{"compound": "YAlSi", "space_group": "P-62m", "system": "(10-10) surface, 12.1 Å film", "method": "rMS-RPBEl", "vacuum work function [eV]": 2.9}
{"compound": "Sc3As2S", "system": "(10-10) thin film, about 10 Å thick ({211} on the underlying cubic axes), with Bi for the outermost Sc", "method": "DFT (LDA)", "remark": "doubtful", "vacuum work function [eV]": 4.4}
{"compound": "ScZrBi", "system": "(001) film, about 8 Å thick (on the ordered crystal's own axes)", "method": "hybrid DFT (HSE06)", "vacuum work function [eV]": 2.7}
{"compound": "Hf2WTiO8 (100) surface", "space_group": "Imm2", "system": "10.0 Å film", "method": "BLYP", "vacuum work function [eV]": 4.3}
{"compound": "ZrTi2V2N5", "space_group": "I4/mmm", "system": "(110) surface, 4.2 Å film", "method": "vdW-DF-cx", "vacuum work function [eV]": 2.6}
{"compound": "LaRu2Sb2", "space_group": "I4/mmm", "system": "(101) surface, 8.2 Å film", "method": "DFT (PBEsol)", "vacuum work function [eV]": 4.5}
{"compound": "NbAu4 (101) surface", "space_group": "I4/m", "system": "10.5 Å film", "method": "MS-PBEl", "vacuum work function [eV]": 5.1}
{"compound": "PtAgCu2 (110) surface", "space_group": "P4/mmm", "system": "7.9 Å film", "method": "r2SCAN+SOC", "vacuum work function [eV]": 4.8}
{"compound": "C54 TiGe2", "space_group": "Fddd", "system": "(010) surface, 8.5 Å film", "method": "DFT (LDA)", "vacuum work function [eV]": 4.5}
{"compound": "Au2Cu8Si (100) surface", "space_group": "C2/m", "system": "12.7 Å film", "method": "DFT (PBEsol)", "vacuum work function [eV]": 4.8}
{"compound": "Y5P4S", "system": "(100) film, about 9 Å thick ({310} on the underlying cubic axes), with Sc for the outermost Y", "method": "DFT (PBEsol)", "vacuum work function [eV]": 3.8}
{"compound": "Ti3C2N (010) surface", "space_group": "Immm", "system": "6.4 Å film", "method": "DFT (LDA)", "vacuum work function [eV]": 4.1}
{"compound": "SrLaCu2Sb2", "space_group": "P-3m1", "system": "(11-20) surface, 4.4 Å film", "method": "r2SCAN+SOC", "vacuum work function [eV]": 3.2}
{"compound": "NiAs-type nickel polonide (10-10) surface", "system": "10.8 Å film", "method": "DFT (PBEsol)", "vacuum work function [eV]": 4.3}
{"compound": "SrPt3Si2 (10-10) surface", "space_group": "P63/mmc", "system": "10.9 Å film", "method": "DFT (PBEsol)", "vacuum work function [eV]": 4.4}
{"compound": "In6GaSn2 (001) surface", "space_group": "C2/m", "system": "10.1 Å film", "method": "DFT (r2SCAN)", "remark": "doubtful", "vacuum work function [eV]": 3.9}
{"compound": "SrScHfPt2 (100) surface", "space_group": "I-4m2", "system": "4.5 Å film", "method": "mBEEF", "vacuum work function [eV]": 3.0}
{"compound": "Hf3N2 (10-11) surface", "space_group": "R-3c", "system": "9.1 Å film", "method": "DFT (r2SCAN)", "vacuum work function [eV]": 3.0}
{"compound": "TaCrB4 (11-20) surface", "space_group": "P6/mmm", "system": "9.2 Å film", "method": "DFT (PBEsol)", "vacuum work function [eV]": 5.1}
{"compound": "L21 MnRh2Al (110) surface", "system": "6.3 Å film", "method": "DFT (PBEsol)", "vacuum work function [eV]": 4.6}
{"compound": "La3Sb (111) surface", "space_group": "Pm-3m", "system": "8.5 Å film", "method": "DFT (r2SCAN)", "vacuum work function [eV]": 2.8}
{"compound": "Y2GaTe (001) surface", "space_group": "Cmcm", "system": "6.2 Å film", "method": "r2SCAN+SOC", "vacuum work function [eV]": 3.0}
{"compound": "MoRhCo2 (11-20) surface", "space_group": "P3m1", "system": "6.6 Å film", "method": "r2SCAN+rVV10", "vacuum work function [eV]": 4.3}
{"compound": "Ta2RuCoSi2 (11-20) surface", "space_group": "R-3m", "system": "3.9 Å film", "method": "r2SCAN+rVV10", "vacuum work function [eV]": 4.1}